## amorphous form of InGaZnO4, In atom (neighbours O at 2.10, 2.12, 2.15, 2.23 and 2.36 Å; nearest metal Ga at 3.05 Å; 2.17 Å from the defect) with the most spin in its sphere at an O vacancy (charge +1; the missing O was bonded to 3 In and 1 Ga; nearest metals In at 2.1 Å, In at 2.2 Å, In at 2.3 Å, Ga at 2.3 Å and Ga at 3.3 Å)
HSE06 on r²SCAN geometries results
remark: not checked against measurements; a learned potential made the glass; it may ionize in a larger cell; this method's Ga and In couplings were 30 to 70% too small in two measured radicals; the isotropic part lacks core polarization; this form is never the stable one in HSE06
¹¹⁵In hyperfine tensor average (Axx + Ayy + Azz)/3: 1926 MHz
¹¹⁵In A-tensor principal value (smallest by absolute value): 1875 MHz
intermediate-magnitude principal value of the ¹¹⁵In hyperfine tensor: 1878 MHz
¹¹⁵In HFCC (largest-magnitude principal component): 2024 MHz